DFT results

Formula	Symmetry	Functional	Result
WIrTiAl	F-43m, No. 216	MACE-MPA-0 (machine-learned potential)	longitudinal wave speed c_L in a polycrystal 4.681 km/s; transverse wave speed c_T in a polycrystalline solid 1.764 km/s; Debye temperature Θ_D from the average sound velocity 241.2 K
Ru3IrNi2	P3m1	PBEsol+SOC	calculated band gap 0.00 eV